First-principles data

Formula, Space group, Case, Method, Remark, Result
CrAu5As, "P4/mmm, tetragonal", -, PBEsol, not the ground state, calculated E_gap 0.00 eV
CrRuGa, "P3m1, trigonal", -, MACE-MPA-0 (machine-learned potential), -, single-crystal elastic constant C44 75.06 GPa; ν_VRH 0.293; polycrystalline P-wave velocity 5.521 km/s; shear sound speed (polycrystalline) 2.985 km/s; θ_D from the mean sound velocity 415.5 K
MoNi7, "P-6m2, hexagonal", -, PBEsol, -, average volume per atom 10.9 Å³/atom
CoCuIn, I4mm, at 12 GPa, PBEsol, -, DOS near E_F (about ±0.2 eV) 0.592 states/eV per atom; average band velocity magnitude at E_F 3.251 10⁵ m/s
Ni3Cu3Sn2, Pmmm, -, PET-OMat-S (machine-learned potential), -, frequency of the lowest Γ-point optical mode (negative values denote imaginary frequencies) 91.03 1/cm
CoTaMo4, "Cmmm, orthorhombic", at the lattice parameters of TiTaMo4, rMS-RPBEl, -, DOS near E_F (about ±0.2 eV) 0.893 states/eV per atom; near-E_F spin polarization 15.13 %; largest local magnetic moment (spin contribution) 1.808 Bohr magnetons
Mg3ZnPb2S4Se2, "P1, triclinic", -, PET-OMAD-S (machine-learned potential), -, B_0 47 GPa
ZrSnPt2Se8, "P1, triclinic", -, r2SCAN, doubtful: it includes the strain energy of another functional's geometry, ΔH_f -0.70 eV/atom
MnFe3Co2Ni4, "Pmm2, orthorhombic", -, HSE06, -, DOS near E_F (about ±0.2 eV) 0.363 states/eV per atom; near-E_F spin polarization -43.43 %; largest local magnetic moment (spin contribution) 3.840 Bohr magnetons
Tl3PoF, "Pm-3m, cubic", -, PET-MAD-S 1.6 (machine-learned potential), without LO-TO splitting, highest Γ-point phonon frequency 93 1/cm
MoRuCo4, "F-43m, cubic", -, LDA (VWN), -, DOS near E_F (about ±0.2 eV) 1.802 states/eV per atom; near-E_F spin polarization -38.54 %; largest local magnetic moment (spin contribution) 0.700 Bohr magnetons
Sc6CoZn5, "Immm, orthorhombic", -, PET-OMat-S (machine-learned potential), without LO-TO splitting, highest Γ-point phonon frequency 238 1/cm